* atomic H adsorbed on Ir(211): rev-vdW-DF2 nearest surface Ir distance from adsorbate H 1.80 Å
* beta-Si<sub>3</sub>N<sub>4</sub>, arsenic-on-silicon substitution, spin magnetic moments of 0 and 1 μB in charge states -1 and -2, respectively: r2SCAN + one-dimensional multiphonon theory with HSE06 coupling (remark: it has rearranged away from the named sites; one charge is never the lowest (negative U); the carrier changes its orbital on the way; from an extrapolated curve; depends on where the coupling is taken; such values missed their lab check badly, and real capture can be far faster) electron capture cross section by direct multiphonon emission at room temperature for the defect in charge state -1 7e-20 cm²
* gas-phase reaction Ge(SiMe3)Cl3 → GeCl3 + SiMe3: ωB97M-V//PBE0-D3(BJ) bond dissociation enthalpy at 298 K 332.4 kJ/mol, reaction Gibbs energy, Δ<sub>r</sub>G, at T = 298 K and p = 1 bar 278 kJ/mol, reaction Gibbs energy, Δ<sub>r</sub>G, at T = 500 K and p = 1 bar 238 kJ/mol, reaction Gibbs energy, Δ<sub>r</sub>G, at T = 700 K and p = 1 bar 199 kJ/mol
* Mg-substituted rutile TiO<sub>2</sub> (8-f.u. supercell, 1 Mg_Ti, 1 oxygen vacancy), most stable configuration found, (110)-oriented film, -2% in-plane biaxial strain, Cm symmetry, axes of the ideal rutile cell, a ≤ b: PBEsol on r2SCAN+rVV10 geometries (remark: not checked against measurements; for one orientation of the dopants) average Born effective charge of Mg along the a axis 2.33 e, bb component of the Born effective charge tensor averaged over Mg sites 2.33 e, average dynamical effective charge of magnesium in the c direction 2.34 e, average Born effective charge of Ti along the a axis 5.40 e, bb component of the Born effective charge tensor averaged over Ti sites 5.40 e, average dynamical effective charge of titanium in the c direction 6.31 e
* TiN (100), bare, tetrakis(dimethylamido)hafnium adsorbed on a full inhibitor layer of 3-hexyne (bound by hexyne → C6H9* + ½ H2; 2.8 per nm²), 1.78 nm² surface unit cell: r2SCAN+rVV10 (remark: its electronic state is in doubt) closest approach of the molecule's N to any inhibitor H atom 2.55 Å, z(Hf, precursor) − z(top heavy atom, undisturbed layer) 2.1 Å, net Bader charge of the adsorbed molecule 0.01 e
* monoclinic HfO<sub>2</sub>, hydrogen in an interstitial position paired with a zirconium-on-hafnium substitution, M<sub>tot</sub> = 1 μ_B at q = 0, M<sub>tot</sub> = 0 μ_B at q = -1, metastable state at q = 0: HISS (remark: one charge is never the lowest (negative U); one vibration describes it poorly; such barriers missed their lab check, and real ones can be far lower) electron capture barrier E<sub>b</sub> (classical, CCD, initial charge state q = 0) 0.27 eV, nonradiative electron capture barrier in the Marcus approximation, charge state 0 before capture 0.22 eV
* vacancy of S beside a vacancy of S in the same plane in free-standing monolayer WSSe (Janus 2H): DFT-HSE06 (remark: such values missed their lab check) (0/-1) defect level above the top of the valence band 1.83 eV, (0/-1) defect level below the bottom of the conduction band 0.41 eV, ε(0/-1) − E<sub>vac</sub> -3.99 eV
* WSi<sub>2</sub> (space group I4/mmm), C11b, compression ∥ [100], all other σ<sub>ij</sub> = 0: DFT-r2SCAN (remark: past the first instability in r2SCAN) lateral strain in the [010] direction at 12% axial compression 4.2 %, lateral strain in the [010] direction at 14% axial compression 5.5 %, lateral strain in the [010] direction at 14.5% axial compression 6.0 %
* amorphous InGaZnO<sub>4</sub> cooled from the melt at 270 K/ps, O atom (bonded to 2 In and 2 Ga; to 2 In and 1 Ga without the defect; 2.66 Å from the defect) at an O vacancy holding one H (charge -1; as H on metal; the missing O was bonded to 2 In, 1 Ga and 1 Zn; nearest metals In at 1.9 Å, Ga at 1.9 Å, Zn at 2.0 Å, In at 2.7 Å and Ga at 3.6 Å): HSE06 on r2SCAN geometries (remark: such values missed their lab check; a learned potential made the glass; it may ionize in a larger cell; metals trap two of the electrons, and in HSE06 such forms are almost never as stable as charge +1) C_Q(¹⁷O) -2.45 MHz
* gas-phase dissociation SnMeCl3 → SnMeCl2 + Cl: ωB97M-V//ωB97X-D3(BJ) (remark: not checked against measurements) bond cleavage energy at 0 K 3.79 eV
* CO<sub>2</sub> on O-precovered Rh(111) (6.0 O/nm²), 1.01 nm² surface supercell: rev-vdW-DF2 (remark: this method missed its lab check on clean surfaces) E<sub>ads</sub> (negative if bound) -0.28 eV, ΔE<sub>ads</sub> relative to the clean surface (positive = weaker adsorption) -0.11 eV
* 4H-SiC, fluorine in an interstitial position paired with the carbon self-interstitial, 4H polytype, charge -2, spin 1/2, about Cs symmetry, nucleus: F with 4 Si at 1.91 to 2.05 Å, part of the defect, 2.39 Å from the atom with the most spin: r2SCAN on HSE06 geometries (remark: in a test radical the isotropic part was over 25% off the all-electron value) a<sub>iso</sub>(¹⁹F) -8.92 MHz, anisotropic ¹⁹F hyperfine constant b (A∥ = a + 2b) 3.80 MHz
* the reaction Al(N(CH3)2)(CH3)* → Al(N(CH3)2)* + CH3* on Al-terminated Al3Ti(110): harmonic transition-state theory on optB88-vdW//rev-vdW-DF2 (remark: the same calculation in rev-vdW-DF2 missed its lab check on barriers) log₁₀ of the forward rate constant k<sub>f</sub> (s⁻¹) at 200 °C -0.1, log₁₀ of the forward rate constant k<sub>f</sub> (s⁻¹) at 300 °C 2.2, log₁₀ of the forward rate constant k<sub>f</sub> (s⁻¹) at 400 °C 3.7, 300 °C reverse rate constant per site at unit coverages, log10(k/s⁻¹) 10.1
* the reaction Mo(N(CH3)2)4(g) + 2 SiH3CH3(g) → MoSi2(s) + 2 HN(CH3)2(g) + 2 CH3NCH2(g) + 2 H2(g) + 2 CH4(g): rev-vdW-DF2 (remark: this method missed its lab check, putting depositions too far uphill) ZPE-uncorrected reaction energy (electronic energies only) -1.50 eV, Gibbs free energy of reaction at 200 °C and 1 bar partial pressure of each gas -4.70 eV, Gibbs free energy of reaction at 300 °C and 1 bar partial pressure of each gas -5.34 eV, Gibbs free energy of reaction at 400 °C and 1 bar partial pressure of each gas -5.97 eV
* gas-phase dissociative electron attachment e⁻ + Ru(CO)4(NMe3) → Ru(CO)3(NMe3)⁻ + CO: PBE0-D3(BJ)//ωB97X-D3(BJ) (remark: not checked against measurements) 0 K thermochemical threshold energy 0.55 eV
* otherwise clean GaN(10-10), reaction CH3* + H* → CH4(g) (recombinative desorption) at two bonded surface atoms (Sc-CH3 and N-H), 1.32 nm² cell: rev-vdW-DF2//r2SCAN+rVV10 (remark: r2SCAN+rVV10 missed its lab check on barriers) forward activation energy 0.87 eV
* Na_ad on free-standing ML 2H-MoS<sub>2</sub>: rev-vdW-DF2 stable charge state at midgap Fermi level 1 e
* initially unpassivated, dimerized germanium (100) in the buckled p(2×2) structure, after adsorbing 3.1 oxygen atoms per nm², reaction H2O(g) → O(surface) + H2(g), surface unit cell of 1.28 nm²: rev-vdW-DF2//r2SCAN+rVV10 (remark: r2SCAN+rVV10 missed its lab check on metals; a rebuilt layer, which a real surface needn't reach) average reaction energy from zero to this coverage -0.20 eV
* isolated Ru atom on unsupported graphene with a 21.8° tilt GB made up of five- and seven-membered rings: r2SCAN+rVV10 (remark: this method missed its lab check) −ΔE<sub>ads</sub> at the most stable site, relative to the free atom 1.72 eV, saddle-point energy for permeation relative to the free atom 3.09 eV, adsorption energy at the most stable site relative to bulk Ru, negative if more stable than the bulk 4.95 eV, formation energy of the pass-through transition state, referenced to bulk Ru 9.76 eV, ΔE<sub>min</sub> (ref. adatom on pristine sheet) -0.28 eV, saddle-point energy for permeation through the sheet, relative to an adatom on the pristine sheet 4.52 eV
* electron-attachment-induced fragmentation of vapor-phase SO<sub>2</sub>Br into SO<sub>2</sub>⁻ and neutral Br: B2GP-PLYP-D3(BJ)//ωB97X-D3(BJ) (remark: not checked against measurements) 0 K thermochemical threshold energy -1.19 eV
* the reaction CH3N(C)CH2CO* → CH3N(C)CH2* + CO* on Ni(111): optB88-vdW//rev-vdW-DF2 (remark: not checked against measurements) reaction energy with each species adsorbed separately -0.40 eV
* F-43m InP containing 6.1×10²⁰ cm⁻³ of Si_In defects (3.12% of In sites), periodically repeated neutral impurity, at the pure host's r2SCAN+rVV10 lattice constants, SOC not included: TASK on r2SCAN geometries (remark: the same calculation in HSE06 missed its lab check; the sampled k-points may miss some valleys) increase in the optical gap ΔE<sub>g</sub>,opt (undoped host, equal electron density in jellium) 0.792 eV, electron effective mass from the plasma frequency (undoped host in jellium, same n) 0.281 mₑ, intraband plasma frequency of the pure host at equal electron doping with a homogeneous neutralizing background 1.73 eV
* substitutional Nb on the Pt site in freestanding 1T-PtSe<sub>2</sub> monolayer: DFT-HSE06 (remark: a charge is only barely stable; such values missed their lab check) (0/-1) defect level above the top of the valence band 1.94 eV, (0/-1) defect level below the bottom of the conduction band 0.04 eV, ε(0/-1) − E<sub>vac</sub> -4.19 eV
* H<sub>2</sub>_ad on the ruthenium (0001) facet already bearing Cp ligands at a surface density of 1.3 nm⁻², 1.59 nm² surface supercell: RPBE//rev-vdW-DF2 (remark: the same calculation in rev-vdW-DF2 missed its lab check on clean surfaces; it may split as it lands; the clean surface's cell may differ in width) ΔE<sub>ads</sub> relative to the clean surface (positive = weaker adsorption) 0.07 eV
* C(CH<sub>2</sub>CH<sub>3</sub>)(O)CCCHCHCH ring adsorbed on Mo(321): rev-vdW-DF2 nearest surface Mo distance from adsorbate C 2.22 Å, nearest surface Mo distance from adsorbate O 2.07 Å, max. C-C bond length (adsorbate) 1.57 Å, internal C-O bond length of the adsorbate 1.47 Å
* SiH<sub>3</sub>SiH<sub>2</sub>* + SiH<sub>3</sub>* formation from Si<sub>3</sub>H<sub>8</sub>* on the (210) plane of TiSi with a terminating Si layer (unit cell edges b < c < a): harmonic transition-state theory on RPBE//rev-vdW-DF2 (remark: an adsorbate has partly split; it probably has a faster way to split) log₁₀ of the forward rate constant k<sub>f</sub> (s⁻¹) at 200 °C 9.8, log₁₀ of the forward rate constant k<sub>f</sub> (s⁻¹) at 300 °C 10.3, log₁₀ of the forward rate constant k<sub>f</sub> (s⁻¹) at 400 °C 10.6
* amorphous HfO<sub>2</sub> capacitor with Ti<sub>3</sub>AlC(001) electrodes, O atom (bonded to 1 Al at 1.82 Å, 2 Ti at 1.99 to 2.23 Å and 1 Hf at 2.08 Å; 1.0 Å outside the electrode's outer plane) in a stack: DFT-r2SCAN (remark: one small model of the interface; the stack's own moments are left out) Bader charge on O in the ground state -1.50 e
* hydrogen-free a-SiOC containing 9 at.% carbon (Si<sub>42</sub>C<sub>10</sub>O<sub>64</sub> cell), reaction Si-C + HF → Si-F + H-C of one molecule with one Si-C bond, at one 1.98 Å bond picked for a low product, with the attacked Si bonded to 3 O and 1 C, and the leaving C to 4 Si at angles of 108°, 108° and 120° to the bond: transition-state theory on r2SCAN+rVV10 (remark: not checked against measurements; the glass is a bond-switching model; may be several orders of magnitude too high; no tunnelling or back reaction) decadic logarithm of the rate coefficient in s⁻¹ for a molecule in the site neighbouring the bond at 25 °C -20.9, log₁₀ of the pseudo-first-order rate constant per bond in s⁻¹, in equilibrium with gas at 1 bar and 25 °C -20.9
* OH-terminated amorphous SiO<sub>2</sub> (4.1 OH nm⁻²), C atom (in C4H12NSi; bonded to N and 3 C) of the adsorbed product of the step O-H* + SiH2(NHtBu)2 → O-SiH2(NHtBu)* + tBuNH2, adsorbate coverage of 0.69 per nm²: r2SCAN+rVV10 (remark: one small patch, and a learned potential made the glass; the surface is metastable, as it has a lower form; the product may have lower forms) internuclear distance of the carbon-nitrogen bond 1.50 Å, d<sub>min</sub>(C–C) 1.52 Å, longest C-C bond distance 1.53 Å, vertical distance above the highest heavy atom of the adsorbate-free surface 0.5 Å
* ScAl<sub>7</sub>N<sub>8</sub> (space group Cm), zinc-on-scandium substitution, chemically ordered alloy, growth conditions giving the lowest formation energy, Δμ(Zn) = 0 eV, Δμ(Sc) = -3.33 eV with respect to elemental Zn and Sc: r2SCAN with HSE06 band edges (remark: the host itself is unstable; the chemical potentials are unsure; an unsure finite-size correction; not checked against measurements) defect formation energy of the +3 charge state for E<sub>F</sub> at the valence band edge 1.56 eV
* amorphous multicomponent oxide with In, Ga and Zn cations in a mole ratio of 3:1:2, O atom (bonded to 2 In and 1 Zn; 3.22 Å from the defect) at an O vacancy (charge 0; the missing O was bonded to 1 In, 1 Ga and 2 Zn; nearest metals Ga at 1.7 Å, Zn at 1.8 Å, Zn at 1.9 Å, In at 2.6 Å and Ga at 3.3 Å): DFT-r2SCAN (remark: such values missed their lab check; a learned potential made the glass) C_Q(¹⁷O) 4.55 MHz, asymmetry parameter η of the electric field gradient tensor 0.24
* HfN (space group Fm-3m), vacancy-mediated migration of ruthenium, occupying the Hf lattice site, associated with a missing Hf atom: RPBE on r2SCAN geometries (remark: not checked against measurements; a lower path may be missing; activation energies built on it missed their lab check) migration energy for three-dimensional diffusion 2.48 eV, highest saddle-point energy for solute jumps, relative to the most stable solute–vacancy pair 2.48 eV